CuAu-ordered Ga₀.₅Al₀.₅As (P-4m2), ε_biax = -1% in the (001) plane by DFT-PBE (remark: doubtful) → static dielectric constant κ 14.0
sodium nitrite (Imm2), +0.8% axial strain in the [001] direction by DFT-PBEsol → static dielectric constant κ 5.0; vs measured: unstrained NaNO2 (Imm2): static permittivity = 8 (298 K, at 1 kHz)